Computed values

Calculations on scheelite-type lithium scandium tetrafluoride with r2SCAN+rVV10 yield a calculated direct band gap of 7.048 eV.
Calculations on BaMnPtO6 (P312) with TASK yield a magnetization M of 0.11 μB per atom.